When CuTeSe₂ [Cm] is calculated with r2SCAN+rVV10, the bare intraband plasma frequency ħω_p is 2.90 eV, the minimum unscreened plasma energy over polarizations is 0.92 eV, the lowest plasmon frequency is 18.32 eV, the solar energy absorption of an opaque layer is 52 %, the visible transmittance T_vis at a film thickness of 10 nm is 30 % and the spectral width of the hyperbolic regime is 1.19 eV.

When Ba4Sr2Pd [C2/m] is calculated with r²SCAN, the elastic stiffness C11 is 22.7 GPa, the elastic stiffness C12 is 2.8 GPa, the elastic stiffness C13 is 6.8 GPa, the elastic stiffness C22 is 21.6 GPa, the elastic stiffness C23 is 8.1 GPa and the elastic stiffness C33 is 15.9 GPa.